Computed values

clean W(110) surface, surface W atom (bonded to 10 W, and to O of the adsorbate; 0.1 Å above the adsorbate-free surface's top heavy atom) beside reacted W(CO)6 (split into C5O5W (on W) and CO (on W)), adsorbate coverage of 0.88 per nm²
functional: RPBE ΔSCF on r2SCAN+rVV10 geometries
remark: its lab check passed, but had no case like this; other products may be lower
Fermi-referenced W 4f7/2 XPS binding energy calibrated to a single measured peak: 31.39 eV
W 4f7/2 core-level shift with respect to the substrate line: 0.00 eV